According to r2SCAN, AgAsMoO6 (space group P212121) has a mean sound velocity (Debye average) of 2.25 km s⁻¹, a max. P-wave velocity V_P over all directions of 6.20 km s⁻¹, a slowest speed of sound in any crystal direction of 1.40 km s⁻¹, a polycrystalline acoustic impedance of 19.0 MRayl and a minimum lattice thermal conductivity at room temperature (Cahill model) of 0.75 W m⁻¹ K⁻¹.
According to Boltzmann equation in r2SCAN, AlLa5O13Si2 (space group Pm) has a fractional contribution of intermode tunnelling to κ_ph at room temperature from the phonon Boltzmann equation in r2SCAN of 40.98 %, a max-to-min anisotropy ratio of the phonon thermal conductivity at room temperature from r²SCAN BTE calculations of 1.14, a lowest principal lattice thermal conductivity at room temperature from the phonon Boltzmann equation with r2SCAN force constants of 1.35 W m⁻¹ K⁻¹, a mean relative phonon linewidth at room temperature (BTE, r2SCAN) of 5.17 % and a Tr(κ_L)/3 (r2SCAN, T = 300 K) of 1.45 W m⁻¹ K⁻¹.
As measured, Cu3In4N5Sr8 (Immm) has a density of 5.26 g/cm³ (orthorhombic, single crystal, calculated from X-ray cell). According to r2SCAN, Cu3In4N5Sr8 (space group Immm) has a density of 5.26 g/cc, an E_hull (compound itself excluded from the hull) of -8 meV/atom, a cohesion energy of 3.61 eV/atom and an electronic DOS g(E_F) of 0.15 per eV per atom.
According to r2SCAN+U, Gd3FeO6 (space group Cmc21) has a computed smallest direct gap of 3.27 eV.